Crystal  Space group  Theory  Remark  Second-order non-linear optical coefficient d33 [pm/V]  Second-order non-linear optical coefficient d31 [pm/V]
Ba5OS4  I4  r2SCAN  signs depend on the cell's orientation  6.13  -0.52